Q: What does HSE06-D3(BJ)//r2SCAN+rVV10 give for the etch step Br2(g) → Br (held as an anion, near the surface but with no covalent bond to it) + Br (on the site's own Ge and its neighbour Ge), with the surface's Ge-Ge (the named bond) parted (the first reaction of Br2 near the Ge-Ge chain bond of (*Ge)(*GeH)2GeBr) on Ge(110), with one H on each top Ge atom (1.36 nm² cell) (remark: r2SCAN+rVV10 missed its lab check on barriers; a lower path may exist; another bond may react more easily)?
A: The activation energy E$_a$, referenced to the adsorbed state is 0.90 eV, the saddle-point energy relative to the separated reactants is 0.48 eV, the activation energy of the reverse reaction is 0.25 eV and the overall barrier (largest rise from any state to a later one) is 0.90 eV.

Task: estimate the HSE06-D3(BJ)//r2SCAN+rVV10 with a ωB97M-V cluster correction result for the reaction O-SiCl3* + H2O2 → O-SiCl2(OOH)* + HCl (co-reactant's ligand exchange; following O-H* + SiCl4 → O-SiCl3* + HCl; the grafted Si is bonded to one O of the surface) on hydroxylated α-cristobalite SiO$_2$(101) (single silanols, 4.9 OH/nm²) (1.63 nm² supercell) (remark: r2SCAN+rVV10 missed its lab check on barriers).
Answer: forward barrier from the adsorbed state 1.03 eV, saddle-point energy relative to the reactant asymptote 0.43 eV and transition-state energy relative to the adsorbed products 0.91 eV

Task: estimate the r2SCAN+rVV10 result for the etch step (*N)2(*NH)Si(OH) + H2O(g) → (*N)(*NH)Si(OH)2 + *NH (H2O breaking the Si-N back bond (to *N), with a neighbouring group of the surface as the proton's relay) on NH$_2$/NH-terminated a-Si$_3$N$_4$ (4.3 NH$_2$ nm⁻², 4.3 NH nm⁻²) (cleavage of the 1.86 Å bond of the Si initially coordinated by O at 1.64 Å and N at 1.71, 1.79 and 1.86 Å, cell area 1.16 nm²) (remark: this method missed its lab check on barriers; a higher saddle may lie on the way; a lower path may exist; its edge-sharing tetrahedra may be unusually reactive; one patch of a glass that a learned potential made; one site of one small amorphous model; the surface is metastable, as it has a lower form).
Answer: forward barrier from the adsorbed state 1.63 eV, saddle-point energy relative to the separated-reactant asymptote 0.92 eV and reverse barrier height 2.86 eV